Simulation summary

## F-43m GaN(110) on F-43m BP(110)
r2SCAN+rVV10 with HSE06 band edges results
valence band discontinuity ΔEv (positive if higher in GaN): -1.97 eV